Computed values

Q: What does M08-HX give for Sn substituting for P (SnP) (site 1 of 2) in calcium monophosphide (space group #189) (1 in 18)?
A: The largest spin moment on one atom is 0.325 μB.

Q: What does PET-OMat-S (machine-learned potential) give for Fe substituting for Mn (FeMn) in Mn3Al10 (space group #194) (1 in 6)?
A: The substitution energy is -0.13 eV.

Q: What does HISS give for BaB6 (space group Pm-3m)?
A: The theoretical widest gap near the Fermi level is 0.429 eV and the theoretical gap between filled and empty levels is 0.429 eV.

Q: What does r2SCAN give for a neutral interstitial H atom (H_i) in Sc4Pt2AuAg (space group #166) (32-atom cell)?
A: The largest shift of a host atom is 0.257 Å.